Formula & System & Functional & H local vibrational mode (LVM) frequency, lowest of three, host frozen [cm⁻¹] & Intermediate frequency among the three frozen-host vibrational modes of the hydrogen atom [cm⁻¹] & Highest of the three H normal-mode frequencies in a rigid host [cm⁻¹] \\
\hline
H absorbed interstitially below the ferromagnetic Ni(100) surface & 1.8 H atoms/nm², lowest-energy site 2.15–4.3 Å below the surface & rev-vdW-DF2 & 771 & 822 & 830 \\